First-principles data

formula & system & theory & remark & lowest-lying phonon scattering resonance frequency, phase-shift derived, sharp or broad [THz] \\
\hline
3C-SiC & point defect Be(Si), charge -1, 1 unpaired electron & PBEsol (partly with r2SCAN force constants) + T-matrix & not checked against measurements; the defect's scattering is probably a little low; a charged defect's resonance can depend on the cell's size; leaves out scattering by the defect's spin or reorientation; from a small supercell, whose images affect the defect strongly; sensitive to a small gap between the defect's levels & 12 \\